MgO4Zn3 (space group Amm2), -2.4% biaxial strain in the (010) plane; PBEsol; lattice parameter along the a axis: 3.185 Å; lattice parameter b: 8.005 Å; c-axis lattice parameter: 7.604 Å; crystal density: 4.872 g/cm^3; average nearest-neighbor distance ⟨dNN⟩: 1.927 Å; distance from magnesium to the closest atom in its first coordination shell: 1.913 Å
barium iron tantalate (space group P4/mmm); LDA; lattice parameter along the a axis: 3.970 Å; c-axis lattice parameter: 8.054 Å; crystal density: 7.947 g/cm^3; average nearest-neighbor distance ⟨dNN⟩: 2.121 Å; distance from barium to the closest atom in its first coordination shell: 2.701 Å; distance from Ba to its farthest first-shell neighbor: 2.960 Å